Simulation summary

When HgAl4As4S (R3m) is calculated with r2SCAN (remark: without LO-TO splitting), the highest optical phonon frequency at Γ is 464 cm⁻¹.